Computed values

At the rev-vdW-DF2 level, CH2CH2OH adsorbed on Rh(111) precovered with 1.9 (Cp) per nm² (1.57 nm² cell) shows a nearest-neighbour C_ads–Rh_surf distance of 2.09 Å, a nearest-neighbour O_ads–Rh_surf distance of 2.29 Å, a largest C-H bond length inside the adsorbate of 1.11 Å, an intramolecular C–C bond length of the adsorbed species of 1.51 Å, a C-O bond length of the adsorbed species of 1.46 Å and an O-H bond length of the adsorbed species of 0.98 Å.